Simulation summary

Task: estimate the r2SCAN meta-GGA result for Y2RhCuAl4 (space group Amm2).
Answer: yttrium 4d occupation number per atom 2.1, normalized first moment of the occupied Y 4d projected density of states about E$_{F}$ -2.24 eV, rhodium 4d occupation number per atom 8.5, normalized first moment of the occupied Rh 4d projected density of states about E$_{F}$ -2.92 eV, copper 3d occupation number per atom 9.7 and normalized first moment of the occupied Cu 3d projected density of states about E$_{F}$ -3.80 eV

Q: What does r2SCAN meta-GGA give for LaY3Pd2 (space group Pmc21)?
A: The lanthanum 5d occupation number per atom is 2.3, the normalized first moment of the occupied La 5d projected density of states about E$_{F}$ is -1.56 eV, the lanthanum 4f occupation number per atom is 0.1, the normalized first moment of the occupied La 4f projected density of states about E$_{F}$ is -1.80 eV, the yttrium 4d occupation number per atom is 2.0 and the normalized first moment of the occupied Y 4d projected density of states about E$_{F}$ is -1.55 eV.

Q: What does r2SCAN meta-GGA give for YZnGa (space group Immm)?
A: The gallium 4p occupation number per atom is 2.8 and the normalized first moment of the occupied Ga 4p projected density of states about E$_{F}$ is -2.41 eV.

Task: estimate the r2SCAN meta-GGA result for Cu$_{2}$HfGa (space group Fm-3m).
Answer: gallium 4p occupation number per atom 2.8 and normalized first moment of the occupied Ga 4p projected density of states about E$_{F}$ -3.89 eV

Q: What does r2SCAN meta-GGA give for BiIrS$_{2}$ (space group R-3m)?
A: The sulfur 3p occupation number per atom is 4.4 and the normalized first moment of the occupied S 3p projected density of states about E$_{F}$ is -4.35 eV.

Q: What does r2SCAN meta-GGA give for NH$_{4}$Zr$_{2}$(PO$_{4}$)$_{3}$ (space group R3c)?
A: The phosphorus 3p occupation number per atom is 1.0, the VBM-referenced center of mass of the occupied P 3p partial DOS is -4.97 eV, the oxygen 2p occupation number per atom is 5.0 and the VBM-referenced center of mass of the occupied O 2p partial DOS is -2.63 eV.

Q: What does r2SCAN meta-GGA give for Ba3Ag4Au4 (space group Immm)?
A: The barium 5p occupation number per atom is 6.0, the normalized first moment of the occupied Ba 5p projected density of states about E$_{F}$ is -13.96 eV, the silver 4d occupation number per atom is 9.9, the normalized first moment of the occupied Ag 4d projected density of states about E$_{F}$ is -4.66 eV, the gold 5d occupation number per atom is 9.8 and the normalized first moment of the occupied Au 5d projected density of states about E$_{F}$ is -4.38 eV.

Q: What does r²SCAN+U give for BaNiCr$_{2}$O$_{8}$ (space group R-3)?
A: The barium 5p occupation number per atom is 5.9, the VBM-referenced center of mass of the occupied Ba 5p partial DOS is -10.64 eV, the nickel 3d occupation number per atom is 8.1, the VBM-referenced center of mass of the occupied Ni 3d partial DOS is -2.32 eV, the chromium 3d occupation number per atom is 3.9 and the VBM-referenced center of mass of the occupied Cr 3d partial DOS is -3.93 eV.